First-principles data

Cl1 N1 Zn2 [Pna2₁, #33] / r²SCAN+rVV10 / magnetic moment 0.0 μB per atom
Hg1 S3 Sn1 [C222₁, #20] / r²SCAN+rVV10 / magnetic moment 0.0 μB per atom
Na5Li2Hg [Pmma] / r2SCAN meta-GGA / magnetic moment 0.0 μB per atom
Cs3AlCl6 [Fm-3m] / r2SCAN meta-GGA / magnetic moment 0.0 μB per atom